Calculated properties

We ran HSE06@PBE on B₃N₂P in #8 and found that its calculated smallest direct gap is 2.567 eV.
When GeSn₂SiO₈ in #12 (same cell size and shape as HfSn₂SiO₈) is calculated with r²SCAN, the calculated smallest direct gap is 0.964 eV.
When Ge₂SbBiTe₅ in #156 is calculated with HSE06@PBE, the calculated smallest direct gap is 0.676 eV.
When an isolated sheet of Ga₃TeSeS is calculated with revPBE, the calculated smallest direct gap is 1.851 eV.